4H-SiC, As substituting for Si neighboring vanadium substituting for Si, 4H polytype, charge +1, spin 1/2, on the hexagonal site of Si and the quasi-cubic site of Si, about Cs symmetry, nucleus: C with 2 Si at 1.90 Å, 1 As at 1.91 Å and 1 V at 2.02 Å, 2.02 Å from the atom with the most spin / DD-PBE0 on HSE06 geometries / isotropic ¹³C hyperfine coupling constant -18.7 MHz / dipolar ¹³C hyperfine coupling constant T (A∥ = a_iso + 2T) 0.88 MHz / local spin population from Voronoi analysis -0.004 electrons